Calculated properties

Q: What does r²SCAN+rVV10 give for amorphous As18S76Te6 (remark: a learned potential made the glass)?
A: The mass density is 2.757 g/cc, the Young's modulus (Y) is 11.3 GPa, the CN_avg is 2.19, the mean bond length ⟨d⟩ is 2.220 Å and the formation energy is 0.0416 eV/atom.